| compound | space group | case | theory | result |
|---|---|---|---|---|
| SnSb2S2Te2 | - | Va_{Sb} (q = 0) center (next to 3 S and 3 Te) in a sheet, under -0.5% of biaxial strain in its plane, 28-atom cell | PBEsol | out-of-plane distance between the outermost atoms 10.06 Å; avg. 1NN radial relaxation around the defect (+ outward, − inward) 0.003 Å; maximum atomic displacement in the host lattice 0.319 Å |
| Si2CGe | P-4m2 | - | PBEsol | electronic DOS in a window of about ±0.2 eV centered on the Fermi energy 0.131 states/eV per atom |